DFT results

a slab model of the orthorhombic Pca21 Hf0.5Zr0.5O2 (011) surface (free-standing, 8 cation layers) (polar axis c, Hf and Zr in alternate planes, with 1 HCl taken up on each face per 37 Å² cell) was studied in r2SCAN+rVV10 (remark: not checked against measurements; includes the effect of the field from its faces' net charge; it may have no barrier to the lower form; only metastable), where its surface excess energy per unit area relative to the parent crystal and gaseous HCl at 0 K, averaged over both sides equals 1.052 J/m2, its energy with respect to the bulk monoclinic (P21/c) phase and isolated HCl at 0 K equals 346.4 meV per cation and its E_rel with respect to the lowest minimum located for this film equals 55 meV per cation. Within one-shot HSE06 on r2SCAN+rVV10 orbitals and geometries, a (111) slab in vacuum with 5 cation layers cleaved from bulk cubic ZrO2 (space group P-43m) (with 2 × (O replaced by 2 F) on each face per 45 Å² cell) (remark: not checked against measurements; the film left that phase as it relaxed, and what it became depends on the search) is found to have a surface excess energy per unit area, averaged over the top and bottom surfaces and referenced to the crystal and free HF and H2O at 0 K of -0.450 J/m2 and an E − E_ref (ref.: bulk monoclinic P21/c with isolated HF and H2O at 0 K) of -0.1 meV per cation. a slab model of the orthorhombic Pca21 HfO2 (011) surface (free-standing, 8 cation layers) (polar axis c, with 2 × (O replaced by 2 F) on each face per 37 Å² cell) was studied in r2SCAN on r2SCAN+rVV10 geometries (remark: not checked against measurements; includes the effect of the field from its faces' net charge), where its surface excess energy per unit area, averaged over the top and bottom surfaces and referenced to the crystal and free HF and H2O at 0 K equals -0.271 J/m2 and its E − E_ref (ref.: bulk monoclinic P21/c with isolated HF and H2O at 0 K) equals -17.0 meV per cation.